First-principles data

| formula | symmetry | theory | result |
|---|---|---|---|
| Co5Ga6Ir | Cmmm, No. 65 | DFT-r2SCAN | elastic constant (C44) 110 GPa; elastic constant (C55) 110 GPa; elastic constant (C66) 42.5 GPa |
| Co4ZnZr | F-43m, No. 216 | DFT-r2SCAN | electrons per atom (filled shells, Zr 4d) 3.4; band centre from the Fermi level (filled shells, Zr 4d) -2.79 eV; electrons per atom (filled shells, Co 3d) 7.8; band centre from the Fermi level (filled shells, Co 3d) -2.72 eV; electrons per atom (filled shells, Zn 3d) 9.9; band centre from the Fermi level (filled shells, Zn 3d) -7.45 eV |
| Cu4HfTi | Cmmm, No. 65 | DFT-r2SCAN | mean Bader basin volume (Hf) 13.8 Å³; mean Bader basin volume (Ti) 11.0 Å³; mean Bader basin volume (Cu) 14.9 Å³ |
| C10H12O4S | P21 | r²SCAN+rVV10 | volume 9 Å³/atom |